At the ωB97M-V//r²SCAN+rVV10 level, the reaction Hf* + 4 F* + 2 SiBr4(g) → HfF2Br2(g) + 2 SiFBr3(g) at the added Hf atom (originally bonded to 6 F) on HfF4(100) with one added HfF4 unit (1.52 nm² cell) (remark: r2SCAN+rVV10 missed its lab check on which materials etch) shows an overall reaction energy per atom removed of 1.46 eV.